* C49 HfGe2: rev-vdW-DF2 softest optical mode frequency at q = 0 (negative if unstable) 61.12 cm⁻¹
* Sc2Zn4AlGa3 in C222: r2SCAN meta-GGA softest optical mode frequency at q = 0 (negative if unstable) 28.39 cm⁻¹